DFT results

According to PBEsol ΔSCF on r2SCAN+rVV10 geometries, a surface Si atom (bonded to 3 O and F, and to O of the adsorbate; 1.3 Å below the adsorbate-free surface's top heavy atom) beside intact adsorbed Hf(MeCp)2Me(OMe) on amorphous SiO2 with a surface fluorine density of 4.1 nm⁻² (0.69 nm⁻² coverage) (remark: its lab check passed, but had no case like this; one small patch, and a learned potential made the glass; the surface is metastable, as it has a lower form; partly dissociated, with a bond stretched by over 18%) has a Si 2p3/2 core ionization energy (relative to the vacuum level of the surface with no adsorbate, calibrated using one experimental peak) of 109.05 eV and a Si 2p3/2 chemical shift referenced to the substrate's own Si 2p3/2 line of -0.20 eV.

According to r2SCAN ΔSCF on r2SCAN+rVV10 geometries, a surface Si atom (bonded to 3 N, and to N of the adsorbate; 1.2 Å below the adsorbate-free surface's top heavy atom) beside reacted Zr(NMe2)4 (split into C6H18FN3Zr (with F from the slab, with no bond to the surface) and C2H6N (on Si)) on (0001) face of beta-Si3N4 with surface densities of 6.0 nm⁻² F and 6.0 nm⁻² NH (0.67 nm⁻² coverage) (remark: its lab check passed, but had no case like this; other products may be lower) has a Si 2p3/2 core ionization energy (relative to the vacuum level of the surface with no adsorbate, calibrated using one experimental peak) of 106.70 eV, a Si 2p3/2 chemical shift referenced to the substrate's own Si 2p3/2 line of -0.09 eV, a Si 2p3/2 XPS shift due to initial-state effects, measured from the substrate's own peak of -0.26 eV and a final-state contribution to the Si 2p3/2 core-level shift relative to the substrate peak of 0.17 eV.

According to PBEsol ΔSCF on r2SCAN+rVV10 geometries, a Si atom (in a molecule with no bond to the surface; bonded to N and 3 C) of intact adsorbed SiMe3(NMe2) on H-covered Ru(0001) (θ = 1 ML, fcc sites) (0.99 nm⁻² coverage) (remark: its lab check passed, but had no case like this; the hole is probably overscreened in this small cell) has a BE(Si 2p3/2) relative to the Fermi edge with single-line experimental calibration of 100.16 eV.

According to r2SCAN ΔSCF on r2SCAN+rVV10 geometries, a Si atom (in C6H12NSi2; bonded to N and 3 C; one of 2 alike) of reacted SiMe3(NHSiMe3) (split into C6H12NSi2 (on Ti) and 7 × H (on Ti)) on uncovered (0001) face of titanium (0.84 nm⁻² coverage) (remark: its lab check passed, but had no case like this; other products may be lower) has a BE(Si 2p3/2) relative to the Fermi edge with single-line experimental calibration of 100.63 eV.

At the PBEsol ΔSCF on r2SCAN+rVV10 geometries level, a Si atom (in C4H13N2Si; bonded to H and 2 N, and to O of the surface) of the adsorbed product of the step O-H* + SiH(NMe2)3 → O-SiH(NMe2)2* + HNMe2 on hydroxylated monoclinic HfO2(-111), with 2.3 terminal OH, 2.3 bridging OH and 2.3 H2O per nm² (coverage 0.76 per nm²) (remark: its lab check passed, but had no case like this; the product may have lower forms) shows a Si 2p3/2 core ionization energy (relative to the vacuum level of the surface with no adsorbate, calibrated using one experimental peak) of 105.86 eV.

According to HSE06 ΔSCF on r2SCAN+rVV10 geometries, a surface Si atom (bonded to 3 Si, and to Si of the adsorbate; 1.0 Å below the adsorbate-free surface's top heavy atom) beside reacted SiMe3Cl (split into C3H9Si (on Si) and Cl (on Si)) on bare silicon (111) in the adatom and rest-atom (2×2) reconstruction (0.65 nm⁻² coverage) (remark: its lab check passed, but had no case like this; the real surface's full reconstruction is left out; other products may be lower) has a Si 2p3/2 core ionization energy (relative to the vacuum level of the surface with no adsorbate, calibrated using one experimental peak) of 103.98 eV and a Si 2p3/2 chemical shift referenced to the substrate's own Si 2p3/2 line of -0.12 eV.

At the r2SCAN ΔSCF on r2SCAN+rVV10 geometries level, a surface Si atom (bonded to O and 2 Si, and to F of the adsorbate; 1.6 Å below the adsorbate-free surface's top heavy atom) beside reacted MoF6 (split into F5Mo (on Ge) and F (on Si)) on OH/H-terminated Si0.5Ge0.5(100) (OH on Si and H on Ge of each dimer, alternating sides along the row) (0.82 nm⁻² coverage) (remark: its lab check passed, but had no case like this; one random arrangement of the alloy; other products may be lower) shows a Si 2p3/2 core ionization energy (relative to the vacuum level of the surface with no adsorbate, calibrated using one experimental peak) of 105.57 eV, a Si 2p3/2 chemical shift referenced to the substrate's own Si 2p3/2 line of 1.93 eV, a Si 2p3/2 XPS shift due to initial-state effects, measured from the substrate's own peak of 1.12 eV and a final-state contribution to the Si 2p3/2 core-level shift relative to the substrate peak of 0.81 eV.

According to PBEsol ΔSCF on r2SCAN+rVV10 geometries, a Si atom (in Br2Si; bonded to 2 Br, and to Co and Si of the surface) of reacted SiBr4 (split into Br2Si (on Co and Si) and 2 × Br (on Co and Si)) on (111)-oriented CoSi2 with a bare surface ending in the atomic planes Si, Co, Si (0.91 nm⁻² coverage) (remark: its lab check passed, but had no case like this; other products may be lower) has a BE(Si 2p3/2) relative to the Fermi edge with single-line experimental calibration of 100.64 eV and a Si 2p3/2 chemical shift referenced to the substrate's own Si 2p3/2 line of 1.07 eV.

According to RPBE ΔSCF on r2SCAN+rVV10 geometries, a surface Si atom (bonded to 3 Ni, and to N of the adsorbate; 0.3 Å above the adsorbate-free surface's top heavy atom) beside intact adsorbed Ta(NtBu)(NEt2)3 on clean NiSi(010) (Pnma setting, b the shortest axis) (0.44 nm⁻² coverage) (remark: its lab check passed, but had no case like this; the thin slab distorts; the surface is metastable, as it has a lower form) has a BE(Si 2p3/2) relative to the Fermi edge with single-line experimental calibration of 100.06 eV and a Si 2p3/2 chemical shift referenced to the substrate's own Si 2p3/2 line of 0.39 eV.

At the r2SCAN ΔSCF on r2SCAN+rVV10 geometries level, a Si atom (in SiH3; bonded to 3 H, and to O of the surface) of the adsorbed product of the step SiH3(NiPr2) → SiH3* + NiPr2* on (110) surface of molybdenum with a 2×1 superstructure of oxygen in threefold hollows at half-monolayer coverage (0.89 nm⁻² coverage) (remark: its lab check passed, but had no case like this; the product may have lower forms) shows a BE(Si 2p3/2) relative to the Fermi edge with single-line experimental calibration of 101.41 eV.

At the r2SCAN ΔSCF on r2SCAN+rVV10 geometries level, a Si atom (bonded to 2 N and 2 C) of intact adsorbed SiMe2(NMe2)2 on clean MgO(100) (0.71 nm⁻² coverage) (remark: its lab check passed, but had no case like this) shows a Si 2p3/2 core ionization energy (relative to the vacuum level of the surface with no adsorbate, calibrated using one experimental peak) of 106.26 eV.

According to r2SCAN ΔSCF on r2SCAN+rVV10 geometries, a surface Si atom (bonded to 2 O and N, and to O of the adsorbate; 1.8 Å below the adsorbate-free surface's top heavy atom) beside the adsorbed product of the step NH2* + H2O2 → OOH* + NH3 on a-Si2N2O whose surface holds 1.7 NH2, 3.4 OH and 3.4 NH per nm² (0.85 nm⁻² coverage) (remark: its lab check passed, but had no case like this; one small patch, and a learned potential made the glass; the surface is metastable, as it has a lower form; the product may have lower forms) has a Si 2p3/2 core ionization energy (relative to the vacuum level of the surface with no adsorbate, calibrated using one experimental peak) of 107.24 eV, a Si 2p3/2 chemical shift referenced to the substrate's own Si 2p3/2 line of 0.58 eV, a Si 2p3/2 XPS shift due to initial-state effects, measured from the substrate's own peak of 0.22 eV and a final-state contribution to the Si 2p3/2 core-level shift relative to the substrate peak of 0.36 eV.

According to HSE06 ΔSCF on r2SCAN+rVV10 geometries, a Si atom (in H2ISi; bonded to 2 H and I, and to O of the surface) of reacted SiH2I2 (split into H2ISi (on La and O) and I (on La)) on clean (0001) surface of hexagonal La2O3 (0.83 nm⁻² coverage) (remark: its lab check passed, but had no case like this; other products may be lower; a little less sure, as it converged slowly) has a Si 2p3/2 core ionization energy (relative to the vacuum level of the surface with no adsorbate, calibrated using one experimental peak) of 106.45 eV.

According to PBEsol ΔSCF on r2SCAN+rVV10 geometries, a Si atom (bonded to 3 H and Si, and to O of the surface) of intact adsorbed Si2H6 on pristine monoclinic ZrO2(-111) (0.75 nm⁻² coverage) (remark: its lab check passed, but had no case like this; at best metastable, as a reacted form is lower) has a Si 2p3/2 core ionization energy (relative to the vacuum level of the surface with no adsorbate, calibrated using one experimental peak) of 105.56 eV.

At the r2SCAN ΔSCF on r2SCAN+rVV10 geometries level, a Si atom (in H2ISi; bonded to 2 H and I, and to P of the surface) of reacted SiH2I2 (split into H2ISi (on In and P) and I (on In)) on bare InP(110) (coverage 0.68 per nm²) (remark: its lab check passed, but had no case like this; other products may be lower) shows a Si 2p3/2 core ionization energy (relative to the vacuum level of the surface with no adsorbate, calibrated using one experimental peak) of 106.25 eV.

At the PBEsol ΔSCF on r2SCAN+rVV10 geometries level, a Si atom (in C3H9Si; bonded to 3 C, and to O of the surface) of reacted SiHMe3 (split into C3H9Si (on O) and H (on Zn)) on hydroxylated (0001) surface of wurtzite ZnO with 5.6 bridging OH groups per nm² (0.92 nm⁻² coverage) (remark: its lab check passed, but had no case like this; the slab has an unscreened polarization field; the slab's own field lowers the top's lines by roughly 0.2 eV against the substrate's; other products may be lower) shows a Si 2p3/2 core ionization energy (relative to the vacuum level of the surface with no adsorbate, calibrated using one experimental peak) of 103.50 eV.